Simulation summary

Compound; Symmetry; Functional; Remark; Mixing energy relative to NaLiBa₆N₂ and NaLiCa₆N₂ in the P6̄m2 structure [meV atom⁻¹]
NaLiBa₂Ca₄N₂; Amm2; DFT (r2SCAN); doubtful: it includes the strain energy of another functional's geometry; 16.52